DFT results

Compound, Symmetry, Case, Theory, Result, experiment
GdTlS2, R-3m, -, HSE, maximum local spin moment 6.865 μB, -
Cr2FeGaN, P4/mmm, +1.2% biaxial strain in the (001) plane, DFT-LDA, V/N 10.4 Å³/atom, -
Kr, P63/mmc, -, PET-MAD-S 1.6+D3(BJ) (machine-learned potential), V/N 47.0 Å³/atom, -
zinc-blende MgSe, F-43m, -, DSH, calculated lowest direct bandgap 4.505 eV; 50th-percentile optical transition energy 8.149 eV, "band gap 4.05 eV (zinc blende, 300 K)"